Computed values

With DFT (r2SCAN), we obtain for pyrite-type SnN<sub>2</sub> a volume of 11 Å³ per atom. With BLYP, we obtain for rhombohedral Nb<sub>3</sub>Ru<sub>4</sub>Ga (R-3m, No. 166) a formation energy of -0.3 eV per atom. With DFT-PBEsol, we obtain for sulfur substituting for nitrogen (S<sub>N</sub>) (next to 1 Al, 1 Ge and 2 Mg) in monoclinic MgAl<sub>2</sub>GeN<sub>4</sub> (Pm, No. 6) (1 out of 16) a substitution energy of 2.6 eV. With DFT-PBEsol, we obtain for neutral sulfur on the palladium site (S<sub>Pd</sub>) (6-fold site) in cubic Pd<sub>3</sub>S<sub>4</sub> (Fd-3m, No. 227) (supercell of 56 atoms, under sulfur-rich conditions) a formation energy of 1.2 eV.